First-principles data

Pd9Mn2Y (P4/mmm, no. 123), Li_Pd (site 2 of 4), 1 in 18 / r2SCAN meta-GGA (remark: not the ground state) / density of states within about 0.4 eV of the Fermi level: 0.591 states/eV per atom / spin polarisation near the Fermi level: -7.13 % / net spin moment of the cell: 18.2 μB / largest spin moment on one atom: 4.271 μB
SnTiSrBaO6 (F-43m, no. 216) / DFT (PBEsol) / formation energy: -2.77 eV/atom
GaAgP2S6 (C2, no. 5), two-dimensional crystal, 1 layer / r2SCAN meta-GGA / electron effective mass: 0.52 m_e
Ti2ZrSiO8(100) surface (Cmmm, no. 65), 9.5 Å film / HISS / electron affinity: 4.75 eV
Pd5Ti3 (Ibam, no. 72), neutral V_Ti (next to 10 Pd and 2 Ti), 32-atom cell, Pd-rich / HSE06 hybrid DFT (remark: doubtful: it includes the strain energy of another functional's geometry) / formation energy: 0.74 eV
Sr6SeTe5 (C2/m, no. 12) / DFT (PBEsol) (remark: without LO-TO splitting) / highest zone-center phonon: 152 cm-1
InCu3Se4(100) surface (I-42m, no. 121), 14.0 Å film / r2SCAN meta-GGA / computed band gap: 0.00 eV
Zn2Hg2MgSe5 (I-4m2, no. 119), Cd_Mg, 1 in 5 / HSE06 hybrid DFT / substitution energy: 1.30 eV